Computed values

1. monoclinic indium gallium zinc oxide InGaZnO4 (P2/m), Zn-on-In antisite defect, Ga and Zn ordered in rows, charge +1, spin 1, on the In site with 6 O at a mean 2.19 Å, about Cs symmetry, nucleus: In with 6 O at 2.16 to 2.23 Å, 3.86 Å from the atom with the most spin, mean of 2 alike: PBEsol on HSE06 geometries quadrupolar coupling constant CQ of ¹¹⁵In 143 MHz, atomic spin population (Voronoi partitioning) -0.001 electrons